compound	system	method	remark	XPS chemical shift ΔE_b of the Zn 2p level relative to its mean in the defect-free film [eV]
InGaZnO4 in a low-density amorphous state at 5.24 g/cm³	Zn atom (neighbours O at 1.94 and 1.96 Å; H at 1.75 Å; nearest metal Ga at 2.56 Å; 1.34 Å from the defect) at an O vacancy holding one H (charge -1; as H on metal; the missing O was bonded to 1 Ga and 2 Zn; nearest metals Zn at 1.3 Å, Zn at 1.6 Å, Ga at 1.7 Å, In at 3.1 Å and Zn at 3.5 Å)	HSE06 ΔSCF on r²SCAN geometries	not checked against measurements; a learned potential made the glass; metals trap two of the electrons, and in HSE06 such forms are almost never as stable as charge +1; without the cell's charged background, about 0.2 eV higher per unit of positive charge	0.01